Sr2CaLaIr [P4/mmm] was studied in AM05, where its near-Fermi-level density of states (DOS, window half-width ≈ 0.2 eV) equals 0.727 states/eV per atom.

Within DFT-LDA, Ca2LaNbO6 [R3] (under biaxial strain of -1% in the (0001) plane) is found to have a strain energy per atom of 2.325 meV per atom and a half-trace of the in-plane stress tensor (compression negative) of -2.650 GPa.

HfMo2SiC4 [P3m1] was studied in GGA-PBEsol, where its elastic stiffness constant C33 equals 315.2 GPa, its elastic stiffness constant C44 equals 65.62 GPa, its Poisson's ratio (Voigt–Reuss–Hill average) equals 0.338, its polycrystalline longitudinal elastic wave velocity vl equals 6.464 km/s, its aggregate shear-wave velocity VS equals 3.201 km/s and its elastic Debye temperature θD equals 460.2 K.

Within SevenNet-l3i5 (machine-learned potential), TaPtRhZn [I-4m2] is found to have a formation energy per atom of -0.57 eV per atom.

CsAlC2S3O3 [P1] was studied in SevenNet-0 (machine-learned potential), where its formation energy per atom equals -1.09 eV per atom.

Within TM, CdGaAlSTe3 [P1] is found to have a formation energy per atom of -0.46 eV per atom.

Within MACE-MPA-0 (machine-learned potential), ScRh2NiB [P4/mmm] ((110) biaxial strain, ε∥ = +3%, ε⊥ = 0) is found to have a lowest optical phonon frequency at Γ (imaginary shown as negative) of 68.74 cm^-1.

Within HSE, Be4CdTe5 [I-4m2] (+1.6% uniaxial strain along [001]) is found to have a mean atomic volume of 24.8 Å3/atom.